Calculated properties

r²SCAN gives S6ScTm3 [C2/m, No. 12] a mass density of 5.20 g/cc and a ΔE vs. competing phases of 9 meV per atom.

r²SCAN predicts that InTiN2 [P3] has a mass density of 6.13 g/cc, a ΔE vs. competing phases of 125 meV per atom, an atomization energy per atom of 5.08 eV/atom and a DOS(EF) of 0.19 per eV per atom.

r²SCAN+rVV10 predicts that yttrium sesquibromide [C2/m, No. 12] has a mass density of 4.70 g/cc, a ΔE vs. competing phases of -14 meV per atom and an atomization energy per atom of 4.39 eV/atom.

r²SCAN+rVV10 gives ordered Zr0.5Ti0.5AsTe [Pmmm, No. 47] a mass density of 7.01 g/cc, a ΔE vs. competing phases of 8 meV per atom, an atomization energy per atom of 4.58 eV/atom and a DOS(EF) of 0.16 per eV per atom.

PBEsol gives Al5Be20Mn3Ni2 [C2, No. 5] a mass density of 3.69 g/cc, a ΔE vs. competing phases of -38 meV per atom and a DOS(EF) of 0.32 per eV per atom.

r²SCAN predicts that FeMnSi5 [P2/m, No. 10] has a mass density of 4.54 g/cc, a ΔE vs. competing phases of 71 meV per atom, an atomization energy per atom of 4.61 eV/atom and a DOS(EF) of 0.37 per eV per atom.

r²SCAN predicts that FMgPSr [R-3m, No. 166] has a mass density of 3.26 g/cc, a ΔE vs. competing phases of 27 meV per atom and an atomization energy per atom of 4.23 eV/atom.

r²SCAN gives KPtTl [F-43m, No. 216] a mass density of 7.74 g/cc, a ΔE vs. competing phases of 259 meV per atom, an atomization energy per atom of 2.87 eV/atom and a DOS(EF) of 0.59 per eV per atom.

r²SCAN+rVV10 gives MoO8V2 [P-1, No. 2] (NSP calculation) a mass density of 3.75 g/cc and an atomization energy per atom of 5.82 eV/atom.

r²SCAN+rVV10 predicts that Au2SbSe3 [P-1, No. 2] has a mass density of 8.36 g/cc, a ΔE vs. competing phases of 66 meV per atom, an atomization energy per atom of 3.19 eV/atom and a DOS(EF) of 0.09 per eV per atom.

r²SCAN predicts that CuMoSi2 [C2/m, No. 12] has a mass density of 6.95 g/cc, a ΔE vs. competing phases of 21 meV per atom, an atomization energy per atom of 5.05 eV/atom and a DOS(EF) of 0.14 per eV per atom.

r²SCAN predicts that Be3Mn [P-4m2, No. 115] has a mass density of 3.82 g/cc, a ΔE vs. competing phases of 33 meV per atom, an atomization energy per atom of 3.81 eV/atom and a DOS(EF) of 0.24 per eV per atom.

rev-vdW-DF2 predicts that Bi4PoSeTe4 [Pm, No. 6] has a mass density of 7.92 g/cc and a ΔE vs. competing phases of 1 meV per atom.

r²SCAN gives Mn3Ti2Zr3 [Cm, No. 8] a mass density of 6.12 g/cc, a ΔE vs. competing phases of 54 meV per atom, an atomization energy per atom of 4.56 eV/atom and a DOS(EF) of 0.81 per eV per atom.

r²SCAN predicts that CdGa2O2 [Pbca] has a mass density of 5.39 g/cc, a ΔE vs. competing phases of 143 meV per atom and an atomization energy per atom of 3.76 eV/atom.

r²SCAN+rVV10 predicts that AuNNiO5 [Cmme, No. 67] has a mass density of 5.86 g/cc, a ΔE vs. competing phases of 130 meV per atom and an atomization energy per atom of 3.88 eV/atom.

r²SCAN gives ordered Hf11In6.5Ga3.5 [I4mm, No. 107] a mass density of 11.29 g/cc, an atomization energy per atom of 4.91 eV/atom and a DOS(EF) of 0.417 per eV per atom.

r²SCAN gives MnN2NbTi [P4/nmm, No. 129] a mass density of 6.89 g/cc, a ΔE vs. competing phases of 80 meV per atom, an atomization energy per atom of 6.02 eV/atom and a DOS(EF) of 0.40 per eV per atom.

r²SCAN gives BaO5Zn4 [Cmc21, No. 36] a mass density of 5.79 g/cc, a ΔE vs. competing phases of 55 meV per atom and an atomization energy per atom of 4.02 eV/atom.

r²SCAN predicts that MoN5Sc3 [C2/m, No. 12] has a mass density of 4.52 g/cc, a ΔE vs. competing phases of 110 meV per atom and an atomization energy per atom of 6.13 eV/atom.

Measurements on Na2TeO4 (Pbcn) find a density of 4.28 g/cm³ (orthorhombic, measured density). r²SCAN+rVV10 predicts that sodium tellurate [Pbcn, No. 60] has a mass density of 4.40 g/cc, a ΔE vs. competing phases of -17 meV per atom and an atomization energy per atom of 3.91 eV/atom.

r²SCAN predicts that Fe6NaP4 [P-6m2, No. 187] has a mass density of 5.86 g/cc, an atomization energy per atom of 4.18 eV/atom and a DOS(EF) of 0.487 per eV per atom.

r²SCAN gives Co6SiTa6 [P63/mmc, No. 194] a mass density of 13.96 g/cc, a ΔE vs. competing phases of 43 meV per atom, an atomization energy per atom of 6.49 eV/atom and a DOS(EF) of 0.76 per eV per atom.

r²SCAN predicts that CrMo2V [Cmme, No. 67] has a mass density of 8.48 g/cc, a ΔE vs. competing phases of 23 meV per atom, an atomization energy per atom of 4.93 eV/atom and a DOS(EF) of 0.42 per eV per atom.